Calculations on ordered TiPdCuIn₀.₅Al₀.₅ (P4̄m2) with r²SCAN yield an elastic stiffness C11 of 246 GPa, an elastic stiffness C12 of 69.4 GPa, an elastic stiffness C13 of 141 GPa, an elastic stiffness C33 of 174 GPa, an elastic stiffness C44 of 89.5 GPa and an elastic stiffness C66 of 19.2 GPa.